Calculated properties

According to PBEsol at r2SCAN's lattice, a phosphorus dopant on an oxygen site (PO) in monoclinic HfO$_2$ (P2$_1$/c) (charge +1, at a 3-fold site of O, C1 symmetry, atom: the defect's P, with 1 O and 3 Hf as neighbours) has an ω$_E$ (stiffest axis, all other atoms clamped) of 468 cm-1.
At the DFT (r2SCAN) level, a phosphorus dopant on a nitrogen site (PN) in wurtzite GaN (charge 0, C3v symmetry, atom: the defect's P, with 4 Ga as neighbours) shows an ω$_E$ (stiffest axis, all other atoms clamped) of 445 cm-1, an Einstein wavenumber along the intermediate principal axis (all other atoms fixed) of 439 cm-1 and an Einstein-oscillator wavenumber ν̃_E for one atom vibrating along its axis of smallest force constant in an otherwise rigid lattice of 437 cm-1.
At the DFT (r2SCAN) level, the hydrogen-hydrogen pair (H$_\text{i}$–H$_\text{i}$) in α-Al$_2$O$_3$ (charge 0, Ci symmetry, atom: one of the defect's two H, with 1 H as neighbours) shows an ω$_E$ (stiffest axis, all other atoms clamped) of 3443 cm-1, an Einstein wavenumber along the intermediate principal axis (all other atoms fixed) of 1231 cm-1 and an Einstein-oscillator wavenumber ν̃_E for one atom vibrating along its axis of smallest force constant in an otherwise rigid lattice of 792 cm-1.
According to DFT (r2SCAN), the hydrogen-nitrogen pair (H$_\text{i}$–N$_\text{O}$) in α-quartz SiO$_2$ (P3$_2$21) (charge 0, C1 symmetry, atom: the defect's N, with 1 H and 2 Si as neighbours) has an ω$_E$ (stiffest axis, all other atoms clamped) of 1040 cm-1, an Einstein wavenumber along the intermediate principal axis (all other atoms fixed) of 1017 cm-1 and an Einstein-oscillator wavenumber ν̃_E for one atom vibrating along its axis of smallest force constant in an otherwise rigid lattice of 364 cm-1.